Calculated properties

| compound | case | method | remark | electric quadrupole coupling constant C_Q of the O-17 nucleus [MHz] |
|---|---|---|---|---|
| amorphous InGaZnO4 (a-InGaZnO4) | O atom (bonded to 1 In and 2 Ga; 2.46 Å from the defect) at an O vacancy holding one H (charge +1; as H on metal; the missing O was bonded to 3 In and 1 Ga; nearest metals In at 2.2 Å, Ga at 2.3 Å, In at 2.3 Å, In at 2.7 Å and Ga at 3.6 Å) | HSE06 on r2SCAN geometries | such values missed their lab check; a learned potential made the glass | 4.68 |